Computed values

Compound  Space group  Functional  Remark  Volume [Å^3/atom]
SrCo2Ga5  Immm  PBEsol  -  17
orthorhombic Ca2 Ga1 Ir2  Immm, no. 71  r2SCAN  -  20
Y2Rh2Zn  Immm  PET-OMat-S (machine-learned potential)  -  20
tetragonal Co8 Ti1  I4/mmm, no. 139  r2SCAN  doubtful  11